Calculated properties

We ran r²SCAN on FePt2 [C2/m] and found that its formation energy per atom is -0.2 eV/atom.

When VPS4 [C2/m] is calculated with HSE06, the theoretical E_g is 0.9 eV.

When VMnRu2 [P4/mmm] is calculated with r²SCAN, the formation energy per atom is -0.3 eV/atom.

When Sc5NpN6 [C2/m] is calculated with r²SCAN, the N 2p orbital occupancy per atom is 4.1 and the centre of gravity of the occupied N 2p states with respect to the Fermi energy is -3.83 eV.

When K3RhO4 [P-1] is calculated with r²SCAN, the splitting of the top two valence bands is 0.03 eV.

We ran r²SCAN on Pt3GaB [R32] and found that its theoretical band gap including spin-orbit coupling is 0.00 eV.

We ran r²SCAN on NdAgSn [P63mc] and found that its Nd 5d orbital occupancy per atom is 2.2, its centre of gravity of the occupied Nd 5d states with respect to the Fermi energy is -2.39 eV, its Ag 4d orbital occupancy per atom is 9.7, its centre of gravity of the occupied Ag 4d states with respect to the Fermi energy is -5.33 eV, its Sn 5s orbital occupancy per atom is 1.4 and its centre of gravity of the occupied Sn 5s states with respect to the Fermi energy is -7.75 eV.

We ran r²SCAN on Sr2NiH4 [Pmmn] and found that its mean Sr Bader volume is 20.5 Å3, its mean Ni Bader volume is 22.7 Å3 and its mean H Bader volume is 10.5 Å3.

We ran r²SCAN on LaNi4Pd [Cmmm] and found that its theoretical E_g is 0.0 eV.

We ran r²SCAN on Ca2Mg3Ga [R-3m] and found that its Im ε_inter at ħω = 3 eV is 6.4 and its Im ε_inter at ħω = 5 eV is 2.9.

When Li3MnO2F2 [Cmmm] is calculated with HSE06, the highest Mn on-site moment magnitude within atom-centered spheres is 3.30 Bohr magnetons.

When RbVO(SO4)2 [P212121] is calculated with r²SCAN, the bulk/shear modulus ratio is 1.67, the compressional wave velocity is 4.06 km s⁻¹, the shear sound velocity is 2.35 km s⁻¹, the Debye-averaged speed of sound is 2.60 km s⁻¹, the T_D is 319 K and the κ_L,min is 0.83 W m-1 K-1.